| compound | space group | method | real permittivity ε′ at 633 nm | imaginary part of the relative permittivity at 633 nm |
|---|---|---|---|---|
| PdAu5Bi4 | I4 | r²SCAN | -17 | 23 |
| BaPtSi4 | C2/m | r²SCAN | 6.4 | 23 |
| Tc2H | P-3m1 | r²SCAN | 21 | 30 |
| mattagamite (CoTe2) | - | r²SCAN | 7.5 | 18 |